Calculated properties

| Crystal | Symmetry | System | Method | Remark | Theoretical band gap [eV] | measured |
|---|---|---|---|---|---|---|
| SnGe6C | P3m1 | +0.75% uniaxial strain along [0001] | HSE06 | - | 0.0 | - |
| Sr<sub>2</sub>Ca<sub>2</sub>SbBiO | I4mm | -2% uniaxial strain along [001] | HSE06 | - | 1.4 | - |
| BaMnSb (barium manganese antimonide) | P4/nmm | - | PBEsol | not the ground state | 0.0 | - |
| SrSnSeO<sub>6</sub> | P312 | on the lattice of CaSnSeO6 | HSE06 | - | 4.5 | - |
| Sr<sub>2</sub>CuO<sub>2</sub>Cl | R-3m | - | HSE06 | - | 4.0 | - |
| Y2C electride | R-3m | - | mBEEF | - | 0.0 | band gap = 0 eV (metallic, no gap) |
| Zr<sub>2</sub>TaNbO<sub>8</sub>F<sub>2</sub> | P2 | - | HSE06 | - | 4.8 | - |
| TiS2 | Cm | - | HSE06+D3(BJ) | doubtful | 0.3 | TiS2 (1T, P-3m1): band gap = 0.17 eV |
| V-Ru-Zn compound VRu<sub>2</sub>Zn | P4/mmm | at 8 GPa | r2SCAN | - | 0.0 | - |
| LaPdSi (lanthanum palladium silicide) | I4<sub>1</sub>md | +1.5% uniaxial strain along [110] | HSE06 | - | 0.0 | - |
| CsBi<sub>2</sub>F<sub>7</sub> (cesium bismuth fluoride) | Cmmm | at 5 GPa | HSE06 | - | 4.9 | - |
| BaGa<sub>2</sub>Te<sub>4</sub> (barium gallium telluride) | Cccm | - | HSE06 | - | 1.3 | - |
| W-Mn-Fe-Al compound WMnFeAl | F-43m | +2% biaxial strain in the (001) plane, other dimensions held | HSE06 | doubtful | 0.3 | - |
| Cd-Zn-Al compound Cd<sub>2</sub>Zn<sub>3</sub>Al | R-3m | - | r2SCAN | - | 0.0 | - |
| CrB-type YSi | Cmcm | +1.5% biaxial strain in the (100) plane | HSE06 | - | 0.0 | unstrained YSi (Cmcm): band gap = 0 eV (metallic, no gap) |
| SrRhGe<sub>3</sub> (strontium rhodium germanide) | I4mm | at 5 GPa | vdW-DF-cx | - | 0.0 | - |
| YInH<sub>6</sub> (yttrium indium hydride) | R-3m | - | PBEsol | - | 0.0 | - |
| Cs<sub>2</sub>FeCdC<sub>6</sub>N<sub>6</sub> | Fm-3m | - | PBEsol+DMFT | doubtful: the run may have ended in a false, metastable or unconverged electronic or spin state | 3.6 | - |
| ScTiAu2 | Pmma | - | PBEsol | - | 0.0 | - |
| CaAg2GeS4 | I222 | +1.5% uniaxial strain along [100] | GW (G0W0@HSE06) | - | 1.5 | - |
| LaAlO3 | Imma | - | r2SCAN | - | 4.2 | LaAlO3 (perovskite, R-3c): band gap = 5.6 eV |
| Y-Ag-Zn compound YAg<sub>2</sub>Zn<sub>2</sub> | I4/mmm | +2.4% biaxial strain in the (110) plane, other dimensions held | PBEsol | - | 0.0 | - |
| Sc-Pd-Au compound Sc<sub>2</sub>PdAu | Fm-3m | - | HSE06 | - | 0.0 | - |
| Ba2Ga2O5 | C2/m | on the lattice of Ba2In2O5 | HSE06 | - | 3.1 | - |
| Cd<sub>3</sub>Zn<sub>3</sub>S<sub>2</sub>Te<sub>4</sub> | P3m1 | - | GW (G0W0@r²SCAN) | - | 1.0 | - |
| WTaCu2 | P-6m2 | on the lattice of TiTaCu2 | HSE06 | - | 0.0 | - |
| cubic antiperovskite La<sub>3</sub>AlN | - | - | vdW-DF-cx | - | 0.0 | - |
| Ge<sub>3</sub>S<sub>2</sub>Se | Immm | - | MS1 | - | 0.0 | - |
| Ga2Al2NSb3 | Cm | - | HSE06 | - | 0.0 | - |
| In<sub>3</sub>GaSe<sub>2</sub>S<sub>2</sub> | R3m | - | DD-RSH-CAM+SOC | - | 1.8 | - |
| Pt6InAl | P4/mmm | - | HSE06 | - | 0.0 | - |
| CdAs2 | I4122 | -2.25% uniaxial strain along [110] | r2SCAN | - | 0.5 | unstrained CdAs2 (tetragonal, I4122): band gap = 1.0 eV |